Calculated properties

Task: estimate the r2SCAN result for tetragonal Sr2InGe2 (#127).
Answer: ratio of absorption cross-section to particle volume for a small sphere suspended in water at wavelengths of 400 to 700 nm 18 μm²/μm³ and ratio of absorption cross-section to particle volume for a small sphere suspended in water at wavelengths of 700 to 1350 nm 7.1 μm²/μm³

Task: estimate the r2SCAN result for tetragonal Sr2Au4Ga3Sn (#115).
Answer: ratio of absorption cross-section to particle volume for a small sphere suspended in water at wavelengths of 400 to 700 nm 25 μm²/μm³ and ratio of absorption cross-section to particle volume for a small sphere suspended in water at wavelengths of 700 to 1350 nm 4.3 μm²/μm³

Task: estimate the r2SCAN result for TaNb8 (I4/mmm).
Answer: ratio of absorption cross-section to particle volume for a small sphere suspended in water at wavelengths of 400 to 700 nm 13 μm²/μm³ and ratio of absorption cross-section to particle volume for a small sphere suspended in water at wavelengths of 700 to 1350 nm 4.6 μm²/μm³

Q: What does r2SCAN give for Heusler Co2ZrAl?
A: The ratio of absorption cross-section to particle volume for a small sphere suspended in water at wavelengths of 400 to 700 nm is 9.6 μm²/μm³ and the ratio of absorption cross-section to particle volume for a small sphere suspended in water at wavelengths of 700 to 1350 nm is 5.5 μm²/μm³.